Simulation summary

* GaAl₃N₄ (Cc): SCAN (remark: doubtful: it includes the strain energy of another functional's geometry) configurational energy (Pm ordering taken as zero) -0.130 meV per atom
* TaSbO₅ (P1), P1-ordered, unlike-pair fraction 67%: SevenNet-l3i5 (machine-learned potential) (remark: doubtful) configurational energy (Pm ordering taken as zero) -14.70 meV per atom
* Zr₂NbCN₂ (Cm), Cm-ordered, unlike-pair fraction 67%: DFT-LDA (remark: doubtful: it includes the strain energy of another functional's geometry) configurational energy (Pm ordering taken as zero) 0.696 meV per atom
* Ge4SSe3 (P-1): DFT-LDA (remark: doubtful: it includes the strain energy of another functional's geometry) configurational energy (Pm ordering taken as zero) -0.402 meV per atom
* Hf₂CN (P2/m): optB86b-vdW (remark: doubtful: it includes the strain energy of another functional's geometry) configurational energy (Pm ordering taken as zero) -6.176 meV per atom
* MoSeTe (Amm2): GGA-PBE (remark: doubtful: it includes the strain energy of another functional's geometry) configurational energy (Pm ordering taken as zero) 10.27 meV per atom
* Zr₂CN (Pmmn): DFT-LDA (remark: doubtful: it includes the strain energy of another functional's geometry) configurational energy (Pm ordering taken as zero) -3.207 meV per atom
* Cd₂SSe (Pmc2₁), Pmc21-ordered, unlike-pair fraction 25%: BLYP configurational energy (Pm ordering taken as zero) 1.448 meV per atom
* In₂Al₂As₂SbP (P1), P1-ordered, unlike-pair fraction 67%: LAK (remark: doubtful: it includes the strain energy of another functional's geometry) configurational energy (Pm ordering taken as zero) -7.937 meV per atom
* Ta₂NbCN₂ (Cm), Cm-ordered, unlike-pair fraction 56%: PET-OMat-S (machine-learned potential) configurational energy (Pm ordering taken as zero) -0.024 meV per atom
* GaAlN₂ (Cm): r²SCAN (remark: doubtful: it includes the strain energy of another functional's geometry) configurational energy (Pm ordering taken as zero) -3.952 meV per atom
* HfWO₅ (C2/m), Cm-ordered, unlike-pair fraction 86%: r²SCAN (remark: doubtful: it includes the strain energy of another functional's geometry) configurational energy (Pm ordering taken as zero) -83.99 meV per atom